Calculated properties

crystal; symmetry; theory; formation energy per atom [eV/atom]; expt.
Li2EuBe2Ge2; R-3m; r2SCAN+rVV10; -0.36; -
GdAg2Hg4; I4/mmm; r2SCAN meta-GGA; -0.18; -
tetragonal MgB2O4; No. 82; r2SCAN meta-GGA; -2.70; -
orthorhombic Cs2SrMgBi2; No. 26; r2SCAN+rVV10; -0.74; -
orthorhombic Ba4MgZr3O11; No. 38; r2SCAN meta-GGA; -3.34; -
orthorhombic Eu2PO3N; No. 36; r2SCAN+rVV10; -2.56; -
trigonal La10Pb3I4; No. 157; r2SCAN meta-GGA; -0.92; -
triclinic CsTlSn2Te6; No. 1; HSEsol; -0.37; -
trigonal LiBa4AsSe3; No. 156; r2SCAN meta-GGA; -1.97; -
alpha-Mg2C3; -; HSE06 hybrid DFT; 0.16; formation enthalpy 79.5 kJ/mol, or 0.165 eV/atom (298 K)
tetragonal MnTiO4; No. 109; DFT (PBE); -2.32; -
monoclinic Mg(N3)2; No. 10; r2SCAN meta-GGA; 0.06; -